adsorbate-free (111) surface of CoSi₂ with Si/Co/Si as its top three atomic layers, Cl atom (bonded to Ga) of intact adsorbed GaCl3, areal coverage of 0.91 per square nanometer; r2SCAN+rVV10 (remark: partly dissociated, with a bond stretched by over 18%; at best metastable, as a reacted form is lower); d(Cl–Ga) 2.13 Å; height above the topmost non-hydrogen atom of the adsorbate-free surface 3.6 Å